r2SCAN predicts that 10H-CSi [P3m1, No. 156] has a Si RMS displacement per axis at 298 K of 0.049 Å and a C RMS displacement per axis at 298 K of 0.054 Å.
r2SCAN gives SmPS4 [I41/acd] a Sm RMS displacement per axis at 298 K of 0.098 Å, a P RMS displacement per axis at 298 K of 0.094 Å and a S RMS displacement per axis at 298 K of 0.112 Å.